DFT results

## Ba6O3NF2 (C2/m, No. 12)
r²SCAN results
shear modulus: 31.1 GPa
Young's modulus: 80.0 GPa
Poisson ratio: 0.29
density: 5.88 g/cm³
hydrostatic bulk modulus: 62.7 GPa
universal anisotropy index: 0.25

## KAu(IO3)4 (C2, No. 5)
r²SCAN + spin-orbit coupling results
valence spin splitting: 28 meV
conduction spin splitting: 12 meV
conduction spin splitting coefficient α: 0.10 eV Å